Simulation summary

With DFT-r2SCAN, we obtain for a neutral S-on-Te antisite (site 3 of 4) in Cd6HgS3Te4 (space group R3m) (42-atom cell) a mean outward shift of the defect site's first shell of neighbours of -0.224 Å and a largest shift of a host atom of 0.319 Å.

With DFT-r2SCAN, we obtain for BaSr<sub>3</sub>Ni<sub>2</sub>Bi<sub>2</sub>O<sub>12</sub> (space group P-4m2) a volume of 13.0 Å³ per atom.

Calculations on the (001) surface of Ba2TaO4 (space group I4/mmm) (13.3 Å film) with MGGAC yield a work function of 2.79 eV.

With DFT (LDA), we obtain for a substitutional arsenic impurity at the sulfur site in SnS<sub>2</sub> (space group I4<sub>1</sub>/amd) (on 1 of 16 sublattice sites) (remark: doubtful) a net spin moment of the cell of 0.333 μB and a largest spin moment on one atom of 0.062 μB.

With r²SCAN+rVV10, we obtain for an YFeF<sub>6</sub>(001) slab (space group Fm-3m) (8.2 Å thick layer) a magnetic moment of 0.62 μB per atom.

Calculations on a substitutional cadmium impurity at the scandium site in ScNi<sub>2</sub>AsO<sub>6</sub> (space group R3) (on 1 of 4 sublattice sites) with r²SCAN0 yield a net spin moment of the cell of 1 μB and a largest spin moment on one atom of 1.767 μB.

With HSE12s, we obtain for a MgNi<sub>2</sub>Si<sub>2</sub>(100) slab (space group I4/mmm) (7.6 Å thick layer) a calculated band gap of 0.00 eV.

With TM, we obtain for CaIn<sub>6</sub>Sn (space group P4/mmm) (remark: doubtful) a density of states within about 0.4 eV of the Fermi level of 0.442 states/eV per atom.

Calculations on a substitutional bismuth impurity at the hafnium site (site 1 of 2) in TiHf<sub>2</sub>TaSe<sub>8</sub> (space group P2/m) (on 1 of 4 sublattice sites) with SCAN+rVV10 (remark: doubtful: it includes the strain energy of another functional's geometry) yield a substitution energy of 4.91 eV.

With HSE12, we obtain for a substitutional titanium impurity at the tantalum site (next to 7 Mo and 7 Ta) in Ta<sub>3</sub>Mo<sub>2</sub> (space group R-3m) (on 1 of 21 sublattice sites) a density of states within about 0.4 eV of the Fermi level of 0.609 states/eV per atom.

With SevenNet-l3i5 (machine-learned potential), we obtain for a LaCo<sub>2</sub>Ga<sub>5</sub>(100) slab (space group Immm) (4.0 Å thick layer) a surface energy of 1.08 J/m².

With DFT-r2SCAN, we obtain for a TaNb<sub>2</sub>Ru<sub>5</sub>(100) slab (space group Pbam) (8.1 Å thick layer) a density of states within about 0.2 eV of the Fermi level of 0.751 states/eV per atom.

With DFT-HSE06, we obtain for a Rb<sub>2</sub>LiCrI<sub>6</sub>(10-10) slab (space group P-3m1) (13.6 Å thick layer) a mean distance to the nearest neighbour of 2.961 Å, a distance between the film's outermost nuclei of 11.48 Å and a shortest distance between two atoms of 2.748 Å.

With PBEsol+SOC, we obtain for a (111) film of SrTl<sub>3</sub> (t ≈ 8 Å, outermost Sr atoms replaced with Ca) (remark: doubtful: the k-mesh, or the interpolation on it, may be too coarse) a density of states within about 0.2 eV of the Fermi level of 0.637 states/eV per atom.

Calculations on a substitutional antimony impurity at the tellurium site in Mg<sub>3</sub>Se<sub>2</sub>Te (space group Cc) (on 1 of 8 sublattice sites) with BEEF-vdW yield a net spin moment of the cell of 1 μB and a largest spin moment on one atom of 0.245 μB.

Calculations on the (001) surface of BiGaO3 (space group P21/c) (3.8 Å film) with DFT-r2SCAN yield an ionization energy of 6.17 eV.

Calculations on a neutral As-on-Al antisite (site 2 of 2) in Ga2Al3As5 (space group C2) (40-atom cell, from the pure elements) with DFT-HSE06 (remark: doubtful: it includes the strain energy of another functional's geometry) yield a formation energy of 2.84 eV.

With DFT-HSE06, we obtain for a substitutional tellurium impurity at the tin site in Sr<sub>2</sub>SnO<sub>4</sub> (space group P4<sub>2</sub>/ncm) (on 1 of 4 sublattice sites) a calculated gap between filled and empty levels of 1.825 eV.

With DFT-PBEsol, we obtain for a substitutional gold impurity at the zinc site in Cu<sub>3</sub>Zn (space group P6<sub>3</sub>/mmc) (on 1 of 6 sublattice sites) a density of states within about 0.4 eV of the Fermi level of 0.267 states/eV per atom.

With MGGAC, we obtain for a substitutional germanium impurity at the boron site in LiSrBO<sub>3</sub> (space group P2<sub>1</sub>/c) (on 1 of 4 sublattice sites) a net spin moment of the cell of 1.002 μB and a largest spin moment on one atom of 0.281 μB.

Calculations on the neutral gallium vacancy in MgScGa (space group P6<sub>3</sub>/mmc) (36-atom supercell, referenced to the pure elements) with DFT-PBEsol yield a formation energy of 2.42 eV.

Calculations on ThOPo (space group P4/nmm) with HSE06+D3(BJ) yield a calculated smallest direct gap of 1.160 eV and a hole mass (harmonic mean over directions) of 0.295 m_e.

Calculations on a substitutional aluminum impurity at the palladium site in KNaPdSe<sub>2</sub> (space group Cmc2<sub>1</sub>) (on 1 of 6 sublattice sites) with DFT-HSE06 yield a calculated widest gap near the Fermi level of 1.868 eV and a calculated gap between filled and empty levels of 0.000 eV.

Calculations on CoPdNi2 (space group P4/mmm) with DFT-r2SCAN yield a lattice constant a of 2.586 Å, a lattice constant c of 7.037 Å, a density of 9.980 g/cm³, a mean distance to the nearest neighbour of 2.474 Å and a shortest distance between two atoms of 2.437 Å.